Computed values

Calculations on the rhombohedral Al4C3(11-20) surface (space group R-3m, no. 166) (6.7 Å thick layer) with DFT (PBE) yield a computed VBM–CBM gap of 1.4 eV. Experiment gives bulk Al4C3 (R-3m) a band gap of 3.0 eV (approximate value). Calculations on a substitutional W impurity at the Mo site (W_{Mo}) in 2H-MoTe2 (1-in-8 doping, with +2% equibiaxial strain parallel to (0001)) with rev-vdW-DF2 yield a substitution energy of 0.6 eV. With DFT-LDA, we obtain for the theta-Al2O3(1 0 0) surface (11.4 Å thick layer) a specific surface energy of 0.9 J/m2. As measured, Al2O3 (phase not stated) has a mean surface energy of 0.905 J/m² (polycrystal). Calculations on In2GaTe3 (space group P-3m1, no. 164) with DFT (PBE) yield an E_f of -0.3 eV atom⁻¹. Calculations on the rock-salt YN(0 0 1) surface (14.7 Å thick layer) with SevenNet-l3i5 (machine-learned potential) yield a specific surface energy of 0.9 J/m2. Calculations on neutral H at an interstitial site (H_{i}) in BaAgBi (space group P6_3/mmc, no. 194) (24 atoms per supercell, pure elements as reference) with PET-OMat-S (machine-learned potential) yield an energy of formation of 0.3 eV. Calculations on the cotunnite-type CaF2(0 0 1) surface (7.0 Å thick layer) with DFT (PBEsol) yield a specific surface energy of 0.5 J/m2. In experiments on CaF2 (Fm-3m), the surface energy is 0.45 J/m² (experimental). With DFT (PBEsol), we obtain for the Cs2BrI(1 1 0) surface (space group P4/mmm, no. 123) (15.5 Å thick layer) a specific surface energy of 0.1 J/m2.